First-principles data

OFR2 run on RhIr (P4/mmm), neutral interstitial boron (B_i), 32-atom host supercell finished: near-Fermi-level density of states (DOS, window half-width ≈ 0.4 eV) = 1.155 states/eV per atom
r²SCAN run on ordered Cd0.375Zn0.625S0.625Se0.375 (Cm), arsenic substituting for selenium (As_Se) (next to 2 Cd and 2 Zn), 1 in every 6 substituted finished: unit-cell parameter a = 27.33 angstrom, lattice constant b = 3.929 angstrom, lattice parameter c = 6.988 angstrom, average distance from the impurity site to the 4 nearest atoms = 2.507 angstrom, change in average atomic volume = -0.281 %
PET-OMat-S (machine-learned potential) run on ordered W0.8Mo0.2S1.2Te0.8, bromine substituting for sulfur (Br_S) (site 2 of 6) in a sheet, 1 in every 18 substituted finished: energy of substitution = 1.01 eV
PBEsol+DMFT run on calcite-type titanium borate finished: largest screened d-shell local moment in the paramagnetic phase = 0.978 μB, max. instantaneous d moment = 1.314 μB
GGA-PBEsol run on Cr8N (P42/mnm), (100) surface, 8.2 Å film finished: computed band gap = 0.00 eV
HSE run on ScZr4Se8 (R-3m), neutral Sc interstitial, 26-atom cell, from the pure elements (remark: doubtful: it includes the strain energy of another functional's geometry) finished: E_form = -1.55 eV
HSE03 run on Sn2RhIrMg4 (P-6m2) finished: near-Fermi-level density of states (DOS, window half-width ≈ 0.4 eV) = 0.343 states/eV per atom
HSE12s run on Zn4Mg3S2Se5 (R3m), neutral vacant zinc site (Va_Zn) (site 1 of 4), 42-atom host supercell (remark: doubtful: the moment doesn't fit the electron count, so bands are partly filled on this k-mesh) finished: computed max. energy gap near E_F = 2.259 eV, computed gap between the highest occupied and lowest unoccupied levels = 0.000 eV, net μ_spin per cell = 1 μB, maximum local spin moment = 0.423 μB
HSE run on Ga2Zn2MgBa (P-3m1) finished: near-Fermi-level density of states (DOS, window half-width ≈ 0.4 eV) = 0.383 states/eV per atom
GGA-PBEsol run on InGaZnO4 (IGZO) (R3m), iridium substituting for gallium (Ir_Ga), 1 in every 4 substituted finished: computed max. energy gap near E_F = 0.715 eV, computed gap between the highest occupied and lowest unoccupied levels = 0.000 eV [measured: undoped InGaZnO4 (R-3m): band gap = 3.5 eV (single crystal)]
r²SCAN run on Pd14MnTi (P4/mmm), neutral interstitial carbon (C_i), 32-atom host supercell finished: near-Fermi-level density of states (DOS, window half-width ≈ 0.4 eV) = 0.827 states/eV per atom, near-E_F spin polarization = -8.96 %, maximum local spin moment = 4.207 μB
PET-OMat-S (machine-learned potential) run on PbSnCd2As2Sb2 (P1) finished: Θ_D (elastic) = 174.8 K
GGA-PBEsol run on TaCo2B4 (Immm), (010) surface, 7.8 Å film finished: workfunction = 5.09 eV
HISS run on Sr5Ge3 (I4/mcm), arsenic substituting for germanium (As_Ge) (9-fold site), 1 in every 12 substituted finished: near-Fermi-level density of states (DOS, window half-width ≈ 0.4 eV) = 0.182 states/eV per atom
HSE run on Cu2MnGeS4 (I-42m), Hg substituting for Cu, 1 in 8 (remark: doubtful: it includes the strain energy of another functional's geometry) finished: energy of substitution = 2.12 eV
r²SCAN+SOC run on PtTi2Si2 (P4/mbm), (100) surface, film thickness 9.3 Å finished: workfunction = 3.95 eV